When Mn2HF3 (space group P-421m, tetragonal) is calculated with r²SCAN+U, the formation enthalpy is -2.2 eV atom⁻¹.

We ran r²SCAN+U on CaCoF4 (space group I41/a, tetragonal) and found that its computed smallest direct band-gap energy E_g,dir is 4.75 eV.

We ran r²SCAN+U on VAsO4 (space group P21212, orthorhombic) and found that its site magnetic moment (max.) is 1.40 Bohr magnetons, its J_s is 0.00 T and its energy by which FM order is favored over the best competing order is -47.3 meV per magnetic atom.

When Li2OsNbO6 (space group Pnn2, orthorhombic) is calculated with DFT (r2SCAN), the formation enthalpy is -2.1 eV atom⁻¹.

When Li7Sn (space group R-3m) is calculated with DFT (PBE), the mean atomic volume is 19 Å³ per atom.

When Ta2BSe2 (space group P-3m1, trigonal) is calculated with r²SCAN+rVV10, the mean atomic volume is 18 Å³ per atom.

We ran r²SCAN+U+rVV10 on WCl3 (space group R-3) and found that its mass per unit volume is 5.03 g/cc.

We ran DFT (PBE) on low-pressure Mg3BN3 and found that its B_0 is 99 GPa.